Calculated properties

According to vdW-DF-cx, LaYO4 in Cm has a mean electron effective mass of 1.22 m_e. At the hybrid DFT (HSE06) level, Ba₂CaRuSe₆ in I4/m, #87 shows a largest spin moment on one atom of 0.000 μB.